Simulation summary

According to r²SCAN, Sr4GeSi3O8(OH)8 [P2] has a formation energy from the elements of -2.32 eV/atom. According to r2SCAN+U, tetragonal ZnV₂O₄ [I4₁/a, No. 88] has a formation energy from the elements of -2.34 eV/atom. At the r2SCAN+rVV10 level, tetragonal Ba₄AgPd₂O₆Br₂ [I4/mmm, No. 139] shows a formation energy from the elements of -1.93 eV/atom. Experimentally, MoS2 (P63/mmc) has a formation enthalpy of -275.4 kJ/mol (298 K). According to rev-vdW-DF2, 2H-MoS₂ [P6₃/mmc, No. 194] has a formation energy from the elements of -0.96 eV/atom. According to r²SCAN, tetragonal RhPt₆Ge [I4̄2m, No. 121] has a formation energy from the elements of -0.12 eV/atom. At the r²SCAN level, tetragonal Ag₂MgSiS₄ [I4̄2m, No. 121] shows a formation energy from the elements of -0.76 eV/atom. According to r²SCAN, rhombohedral VFe₄Co₃ [R3̄m, No. 166] has a formation energy from the elements of -0.13 eV/atom. At the r2SCANh level, W8Sb16O47S [P1] shows a formation energy from the elements of -1.76 eV/atom.